| Crystal | Space group | Theory | Density of states within about 0.2 eV of the Fermi level [states/eV per atom] | Shear modulus (Hill average) [GPa] | Young's modulus (Hill average) [GPa] | Elastic constant C11 [GPa] | Elastic constant C12 [GPa] | Elastic constant C13 [GPa] |
|---|---|---|---|---|---|---|---|---|
| PaAsSe | #129 | DFT-PBEsol | 1.472 | 53.15 | 136.8 | 173.2 | 99.61 | 65.66 |